First-principles data

- CuNiMn3O8 (space group R3m), element: Li: the filling of voids (a learned potential's choice of filling) Li atoms taken up per formula unit 1